Crystal & Space group & Method & Result & experiment \\
\hline
Li3Al2GaS6 & #5 & PBE+D3(BJ) & density 2.520 g/cm³; mean distance to the nearest neighbour 2.317 Å; lattice constant a 11.18 Å; lattice constant b 5.516 Å; lattice constant c 7.358 Å; β of the conventional cell 101.8 ° & - \\
Na3AgI4 & #215 & GGA-PBE & density 3.287 g/cm³; mean distance to the nearest neighbour 2.965 Å; lattice constant a 7.019 Å; mean distance from Ag to its 4 nearest neighbours 2.889 Å; mean distance from Na to its 4 nearest neighbours 3.093 Å & - \\
CsNa2 & #194 & LDA & density 2.033 g/cm³; mean distance to the nearest neighbour 3.920 Å; lattice constant a 7.419 Å; lattice constant c 12.26 Å; mean distance from Na to its 6 nearest neighbours 3.722 Å & - \\
Pb2AlTaO6 & Fm-3m & GGA-PBEsol & density 9.938 g/cm³; mean distance to the nearest neighbour 2.100 Å; lattice constant a 7.830 Å; mean distance from Pb to its 12 nearest neighbours 2.769 Å & - \\
ordered Bi2S2.5Te0.5 & #12 & PBE+D3(BJ) & density 6.964 g/cm³; mean distance to the nearest neighbour 2.800 Å; lattice constant a 18.78 Å; lattice constant b 4.080 Å; lattice constant c 7.051 Å; β of the conventional cell 97.39 ° & - \\
NaLaZrTiO6 & #10 & GGA-PBE & density 5.124 g/cm³; mean distance to the nearest neighbour 2.107 Å; lattice constant a 5.508 Å; lattice constant b 4.081 Å; lattice constant c 5.723 Å; β of the conventional cell 90.34 ° & - \\
Nb2O5 & #8 & r²SCAN & density 4.915 g/cm³; mean distance to the nearest neighbour 1.915 Å; lattice constant a 12.68 Å; lattice constant b 7.003 Å; lattice constant c 7.157 Å; β of the conventional cell 122.1 ° & Nb2O5 (phase not stated): density 4.47 g/cm³ \\
chalcopyrite CuGaS2 & #122 & GGA-PBE & density 4.294 g/cm³; mean distance to the nearest neighbour 2.311 Å; lattice constant a 5.361 Å; lattice constant c 10.62 Å; mean distance from Ga to its 4 nearest neighbours 2.321 Å & density 4.38 g/cm³ (chalcopyrite, 298 K), a = 5.349, c = 10.47 Å (chalcopyrite) \\